First-principles data

TASK on r2SCAN geometries gives In₂O₃:Ge (Ia-3, [Ge] = 9.5×10²⁰ cm⁻³, 3.12% of In sites) (periodically repeated neutral dopants, site with 6 O neighbors and point symmetry -3, r2SCAN lattice constants of the pristine host, no SOC) (remark: the same calculation in HSE06 missed its lab check; another form is close in energy, and other methods may prefer it) a calculated change in E_g on adding as many electrons to the undoped host in jellium of -0.053 eV, a shift of the absorption edge to higher energy in the dopant-free host with the same number of extra electrons in jellium of 1.084 eV, a m*_e,opt of the undoped host at matched carrier density with jellium compensation of 0.395 mₑ and an unscreened Drude plasma energy with the dopants replaced by jellium at the same free-electron density of 1.83 eV.
r2SCAN gives SiGe (F-43m) with Sb replacing 3.12% of the Ge atoms (7.3×10²⁰ cm⁻³) (ordered alloy, neutral dopants in a periodic supercell, undoped r2SCAN lattice parameters, without SOC) (remark: the same calculation in HSE06 missed its lab check) a calculated change in E_g on adding as many electrons to the undoped host in jellium of -0.008 eV, a m*_e,opt of the undoped host at matched carrier density with jellium compensation of 0.369 mₑ and an unscreened Drude plasma energy with the dopants replaced by jellium at the same free-electron density of 1.65 eV.
TASK on r2SCAN geometries predicts that GaAs (F-43m) with Ge replacing 1.56% of the As atoms (3.4×10²⁰ cm⁻³) (periodic dopants in the neutral charge state, lattice vectors of the r2SCAN-relaxed undoped host, spin-orbit effects omitted) (remark: the same calculation in HSE06 missed its lab check) has a calculated energy gap change of the dopant-free host with an equal number of holes in a homogeneous neutralizing background of 0.004 eV, an increase in the optical gap ΔE_g,opt (undoped host, equal hole density in jellium) of 0.288 eV, a m*_h,opt of the undoped host at matched carrier density with jellium compensation of 0.385 mₑ and an unscreened ħω_p (undoped host, same hole concentration in jellium) of 1.11 eV.
HSE06 on r2SCAN geometries predicts that SiGe (F-43m) with Bi replacing 3.7% of the Si atoms (8.7×10²⁰ cm⁻³) (ordered alloy, neutral dopants in a periodic supercell, undoped r2SCAN lattice parameters, without SOC) (remark: this method missed its lab check) has a calculated change in E_g on adding as many electrons to the undoped host in jellium of -0.036 eV, a m*_e,opt of the undoped host at matched carrier density with jellium compensation of 0.361 mₑ and an unscreened Drude plasma energy with the dopants replaced by jellium at the same free-electron density of 1.82 eV.
LAK on r2SCAN geometries gives 3C-SiC (F-43m) with P on 0.926% of the C sites (4.5×10²⁰ cm⁻³) (periodic array of neutral dopants, at the undoped r2SCAN lattice, no spin-orbit coupling) (remark: the same calculation in HSE06 missed its lab check) a calculated change in E_g on adding as many electrons to the undoped host in jellium of -0.015 eV, a m*_e,opt of the undoped host at matched carrier density with jellium compensation of 0.336 mₑ and an unscreened Drude plasma energy with the dopants replaced by jellium at the same free-electron density of 1.36 eV.
TASK on r2SCAN geometries predicts that 4H-SiC:P (P63mc, [P] = 1.0×10²¹ cm⁻³, 2.08% of C sites) (charge-neutral periodic doping, hexagonal site bonded to 4 silicon atoms, cell fixed to the undoped r2SCAN lattice, dopant site symmetry 3m, no spin-orbit interaction) (remark: the same calculation in HSE06 missed its lab check; another form is close in energy, and other methods may prefer it) has a calculated change in E_g on adding as many electrons to the undoped host in jellium of -0.026 eV, a m*_e,opt of the undoped host at matched carrier density with jellium compensation of 0.417 mₑ and an unscreened Drude plasma energy with the dopants replaced by jellium at the same free-electron density of 1.83 eV.
TASK on r2SCAN geometries gives β-Ga₂O₃:F (C2/m) with [F] = 1.6×10²¹ cm⁻³ (2.78% of the O sites) (periodically repeated neutral dopants, site with 3 Ga neighbors (1 tetrahedrally coordinated), r2SCAN lattice constants of the pristine host, site symmetry m, no SOC) (remark: the same calculation in HSE06 missed its lab check; another form is close in energy, and other methods may prefer it) a calculated change in E_g on adding as many electrons to the undoped host in jellium of -0.056 eV, a shift of the absorption edge to higher energy in the dopant-free host with the same number of extra electrons in jellium of 1.247 eV, a m*_e,opt of the undoped host at matched carrier density with jellium compensation of 0.490 mₑ and an unscreened Drude plasma energy with the dopants replaced by jellium at the same free-electron density of 2.11 eV.
r2SCAN gives InAs (F-43m) with Se replacing 1.56% of the As atoms (2.8×10²⁰ cm⁻³) (non-SOC calculation, ordered array of charge-neutral dopants, undoped r2SCAN+rVV10 cell parameters) (remark: the same calculation in HSE06 missed its lab check) a calculated change in E_g on adding as many electrons to the undoped host in jellium of -0.004 eV.
HSE06 on r2SCAN geometries predicts that InAs (F-43m) with Ge on 6.25% of the As sites (1.1×10²¹ cm⁻³) (periodic array of neutral dopants, at the undoped r2SCAN+rVV10 lattice, no spin-orbit coupling) (remark: this method missed its lab check) has a calculated energy gap change of the dopant-free host with an equal number of holes in a homogeneous neutralizing background of -0.011 eV, an increase in the optical gap ΔE_g,opt (undoped host, equal hole density in jellium) of 0.585 eV, a m*_h,opt of the undoped host at matched carrier density with jellium compensation of 0.478 mₑ and an unscreened ħω_p (undoped host, same hole concentration in jellium) of 1.79 eV.
r2SCAN gives gallium-doped Si₃Ge (P-4m2) containing 7.5×10²⁰ cm⁻³ of substitutional Ga_Si (2.08% of that sublattice) (ordered alloy, periodic array of neutral dopants, site beside 2 Si and 2 Ge, at the undoped r2SCAN lattice, site symmetry mm2, no spin-orbit coupling) (remark: the same calculation in HSE06 missed its lab check; another form is close in energy, and other methods may prefer it) a calculated energy gap change of the dopant-free host with an equal number of holes in a homogeneous neutralizing background of 0.016 eV, a m*_h,opt of the undoped host at matched carrier density with jellium compensation of 0.345 mₑ and an unscreened ħω_p (undoped host, same hole concentration in jellium) of 1.74 eV.
TASK on r2SCAN geometries gives 3C-SiC (F-43m) with Bi on 3.7% of the C sites (1.8×10²¹ cm⁻³) (periodic array of neutral dopants, at the undoped r2SCAN lattice, no spin-orbit coupling) (remark: the same calculation in HSE06 missed its lab check) a calculated change in E_g on adding as many electrons to the undoped host in jellium of -0.053 eV, a m*_e,opt of the undoped host at matched carrier density with jellium compensation of 0.354 mₑ and an unscreened Drude plasma energy with the dopants replaced by jellium at the same free-electron density of 2.64 eV.
LAK on r2SCAN geometries predicts that SiC (polytype 3C, space group F-43m, dopant Bi, Si-site dopant occupancy 3.12%, concentration 1.5×10²¹ cm⁻³) (periodic dopants in the neutral charge state, lattice vectors of the r2SCAN-relaxed undoped host, spin-orbit effects omitted) (remark: the same calculation in HSE06 missed its lab check) has a calculated change in E_g on adding as many electrons to the undoped host in jellium of -0.051 eV, a m*_e,opt of the undoped host at matched carrier density with jellium compensation of 0.377 mₑ and an unscreened Drude plasma energy with the dopants replaced by jellium at the same free-electron density of 2.35 eV.